Computed values

bare Pd(111), O atom (bonded to Mo, and to Pd of the surface) of intact adsorbed MoO2Cl2, coverage 0.95 per nm²; r²SCAN+rVV10 (remark: at best metastable, as a reacted form is lower); bond length O-Mo: 1.73 Å; bond length O-Pd (to the surface): 2.24 Å; height above the adsorbate-free surface's top heavy atom: 2.3 Å